{"compound": "ordered Mg0.5Zn0.5Sc", "space_group": "P4mm, #99", "system": "(110)-oriented surface, 11.1 Å thick", "method": "r2SCAN-L", "electron work function [eV]": 3.33}
{"compound": "Fr2Ni3Te4", "space_group": "Fmmm, #69", "system": "(110)-oriented surface, 8.6 Å thick", "method": "DFT-r2SCAN", "electron work function [eV]": 3.23}
{"compound": "Pt2NiAgAl6", "space_group": "P3m1, #156", "system": "(11-20)-oriented surface, 4.2 Å thick", "method": "SOGGA", "electron work function [eV]": 4.61}
{"compound": "Au2Ag3Zn6", "space_group": "C2/m", "system": "(001) surface, 10.0 Å film", "method": "DFT-r2SCAN", "electron work function [eV]": 4.52}
{"compound": "Mg3Hf2TaN6", "space_group": "C2/m, #12", "system": "(100)-oriented surface, 6.6 Å thick", "method": "r2SCAN+SOC", "electron work function [eV]": 2.06}
{"compound": "Ti2Nb2CN3", "space_group": "C2/m", "system": "(010) surface, 7.6 Å film", "method": "HSEsol", "electron work function [eV]": 3.27}
{"compound": "AuCu5Sn6", "space_group": "P-31m", "system": "(11-20) surface, 10.8 Å film", "method": "DFT-HSE06", "electron work function [eV]": 4.42}
{"compound": "IrPt8", "space_group": "I4/mmm, #139", "system": "(110)-oriented surface, 11.7 Å thick", "method": "vdW-DF2", "electron work function [eV]": 5.62}
{"compound": "Co2Pt2Ni3", "space_group": "R-3m, #166", "system": "(11-20)-oriented surface, 6.5 Å thick", "method": "r2SCAN+rVV10", "electron work function [eV]": 4.74}
{"compound": "MgSn5", "space_group": "P-62m", "system": "(10-10) surface, 9.8 Å film", "method": "BEEF-vdW", "electron work function [eV]": 4.14}
{"compound": "CoGa2Al6", "space_group": "Immm", "system": "(001) surface, 12.4 Å film", "method": "r2SCAN+rVV10", "remark": "doubtful: the k-mesh, or the interpolation on it, may be too coarse", "electron work function [eV]": 4.60}
{"compound": "YRh2PdGa4", "space_group": "R-3m", "system": "(11-20) surface, 4.2 Å film", "method": "DFT-HSE06", "electron work function [eV]": 4.18}